DFT results

Task: estimate the GGA-PBEsol result for V<sub>11</sub>Ir [Immm, No. 71].
Answer: volume per atom 13 Å3/atom

Task: estimate the GGA-PBEsol result for InGaAlAs3 [P3m1].
Answer: volume per atom 25 Å3/atom

Task: estimate the GGA-PBEsol result for FeIr<sub>9</sub>Cu<sub>2</sub> [P4/mmm, No. 123].
Answer: volume per atom 14 Å3/atom

Q: What does r2SCAN+D4 give for SbSeBr [P63mc]?
A: The volume per atom is 30 Å3/atom.